Within r2SCAN, Heusler LuPd2Pb [Fm-3m] is found to have an incompressibility of 111 GPa. Within r2SCAN+U, lithium manganese chromium fluoride (LiMnCrF6) [No. 113] is found to have a largest atom-resolved magnetic moment of 4.16 μB, a Js of 0.00 T and an E(lowest non-FM order) − E(FM) of -7 meV per magnetic atom. Experimentally, LiMnCrF6 (phase not stated) has a saturation moment per atom of 0.456 μB (4.2 K). Within r2SCAN+U fit to orders, mean field, TiVF6 [P312] (transition: Curie) is found to have a mean-field estimate of the Curie point from Jij fitted to spin-configuration energies of 112 K. HBO2 [No. 33] was studied in r2SCAN, where its mass density equals 2.67 g/cm^3, its formation energy ΔEcp relative to the most competing phases equals 68 meV atom⁻¹ and its E_coh per atom equals 5.49 eV atom⁻¹. Experimentally, HBO2 (cubic, P-43n) has a density of 2.487 g/cm³ (single crystal). lanthanum gallium aluminum oxide (La2GaAlO6) [No. 148] was studied in HSE06, where its formation energy per atom equals -3.12 eV atom⁻¹. Within r2SCAN+rVV10, rubidium protactinium selenide (RbPaSe3) [No. 166] is found to have a formation energy per atom of -1.55 eV atom⁻¹. BiUTe [I4/mmm] was studied in r2SCAN+rVV10, where its formation energy per atom equals -0.79 eV atom⁻¹. Within r2SCAN+rVV10, cesium strontium chloride (Cs4SrCl6) [No. 167] is found to have a mass density of 3.37 g/cm^3, a formation energy ΔEcp relative to the most competing phases of 15 meV atom⁻¹ and an E_coh per atom of 3.67 eV atom⁻¹.